DFT results

r2SCAN meta-GGA run on Ba6Mg7F26 (Immm), (001) surface, ending in Mg over 4 F and 3 Ba, from the bulk band edges finished: EA = 0.21 eV
HSE06 hybrid DFT run on Ag3 Hg2 In3 Te8(110) (P-4, no. 81), outermost layer Ag2In2Te4, subsurface AgHg2InTe4, from the bulk band edges finished: EA = 4.65 eV
HSE06 hybrid DFT run on As1 La1 S3(100) (Pna21, no. 33), outermost layer S, subsurface S, from the bulk band edges finished: EA = 4.04 eV
r2SCAN meta-GGA run on dilithium tetrafluoroberyllate(10-11) (R-3, no. 148), outermost layer Be, subsurface Li, from the bulk band edges finished: EA = 0.45 eV
HSE06 hybrid DFT run on Cd1 Hg1 S2(110) (Pna21, no. 33), outermost layer CdS, subsurface CdS, from the bulk band edges finished: EA = 4.94 eV
HSE06 hybrid DFT run on Ag2 F6 Ni1 Sr1(010) (P21/c, no. 14), outermost layer F, subsurface F and AgF, from the bulk band edges finished: EA = 3.33 eV
HSE06 hybrid DFT run on B2 Cd1 F1 K1 O6 Zn2(0001) (P-31c, no. 163), outermost layer a half layer of KF, subsurface Zn, from the bulk band edges finished: EA = 1.56 eV
r2SCAN+rVV10 run on As2 Cd1 Ge1 K1(010) (P-1, no. 2), outermost layer Cd, subsurface 2 As, from the bulk band edges finished: EA = 2.91 eV
HSE06 hybrid DFT run on Cu2 Na2 S4 Zr1(001) (C2/m, no. 12), outermost layer Na, subsurface S, from the bulk band edges finished: EA = 2.40 eV
HSE06 hybrid DFT run on As2 Ni1 O6(10-11) (P-31m, no. 162), outermost layer O, subsurface O and As, from the bulk band edges finished: EA = 4.54 eV
r2SCAN meta-GGA run on Ge1 Si15(113) (P-1, no. 2), outermost layer Ge1 Si15, subsurface Ge1 Si15, from the bulk band edges finished: EA = 4.27 eV
HSE06 hybrid DFT run on F2 O1 Sn2(100) (C2/m, no. 12), outermost layer Sn, subsurface 2 F, from the bulk band edges finished: EA = 2.13 eV
r2SCAN meta-GGA run on H12 K2 N6 Sn1(11-20) (R-3, no. 148), outermost layer H, subsurface H, H, N, H, H, 2 N and H, from the bulk band edges finished: EA = 1.82 eV
HSE06 hybrid DFT run on sodium metathioborate(0001) (R-3c, no. 167), outermost layer NaBS2, subsurface NaBS2, from the bulk band edges finished: EA = 2.38 eV
r2SCAN+rVV10 run on TiS3 (P21/m), (100) surface, ending in S over S and Ti, from the bulk band edges finished: EA = 4.89 eV
HSE06 hybrid DFT run on Ba3 Nb6 O26 Si4(0001) (P-62m, no. 189), outermost layer Ba3O3, subsurface 6 O, from the bulk band edges finished: EA = 0.46 eV
HSE06 hybrid DFT run on Mo1 O6 Sr2 Zn1(101) (I4/m, no. 87), outermost layer a half layer of Zn, subsurface O, from the bulk band edges finished: EA = 2.36 eV
r2SCAN+U run on Co1 Mg1 O12 P4(001) (C2/c, no. 15), outermost layer 2 O, subsurface O, from the bulk band edges finished: EA = 4.90 eV
r2SCAN meta-GGA run on Cd1 Hg1 O2(01-12) (R-3m, no. 166), outermost layer O, subsurface HgCd, from the bulk band edges finished: EA = 4.72 eV
HSE06 hybrid DFT run on Zn4Ta2O9 (P-3c1), (10-11) surface, ending in O (out of 3 O) over Zn (out of Zn2Ta), O, 2 O, ZnTa (out of Zn2Ta), 2 O (out of 3 O) and Zn2Ta, from the bulk band edges finished: EA = 3.09 eV
HSE06 hybrid DFT run on Al1 Cr1 F6(0001) (R-3, no. 148), outermost layer a half layer of Cr, subsurface 3 F, from the bulk band edges finished: EA = 5.03 eV
r2SCAN meta-GGA run on Ba3 N2 O12 Si6(11-21) (P-3, no. 147), outermost layer N, subsurface SiO, from the bulk band edges finished: EA = 1.53 eV
r2SCAN meta-GGA run on Bi2 Br1 Eu1 O4(102) (P4/mmm, no. 123), outermost layer O, subsurface O and Bi, from the bulk band edges finished: EA = 5.03 eV
HSE06 hybrid DFT run on Bi6 Mg1 Nb3 O18(001) (P1, no. 1), outermost layer 2 O, subsurface 2 Bi, from the bulk band edges finished: EA = 4.85 eV
r2SCAN+rVV10 run on InGa7Sb8 (F-43m), (110) surface, ending in InGa3Sb4 over Ga4Sb4, from the bulk band edges finished: EA = 4.36 eV
HSE06 hybrid DFT run on NASICON-type CdZr4(PO4)6(10-11), outermost layer O, subsurface O, P, O, O and Zr, from the bulk band edges finished: EA = 3.98 eV
r2SCAN+rVV10 run on Ag2 Ga2 S1 Te3(110) (C2, no. 5), outermost layer Te, subsurface Ga, Te and Ga, from the bulk band edges finished: EA = 4.33 eV
r2SCAN+rVV10 run on Rb2 Se5(001) (P212121, no. 19), outermost layer Se, subsurface RbSe, from the bulk band edges finished: EA = 3.64 eV
r2SCAN+rVV10 run on As3 Sb1 Sn2 Zn2(001) (C2, no. 5), outermost layer a half layer of Sb, subsurface Zn, from the bulk band edges finished: EA = 4.38 eV
HSE06 hybrid DFT run on tetragonal scheelite bismuth orthovanadate(001) (I41/a, no. 88), outermost layer 2 O, subsurface BiV, from the bulk band edges finished: EA = 4.63 eV
r2SCAN meta-GGA run on Ca2 In1 O6 Os1(010) (P21/c, no. 14), outermost layer O, subsurface O, from the bulk band edges finished: EA = 4.11 eV
HSE06 hybrid DFT run on Au1 La1 O1 Se1(111) (Cmme, no. 67), outermost layer a half layer of Au, subsurface Se, from the bulk band edges finished: EA = 3.81 eV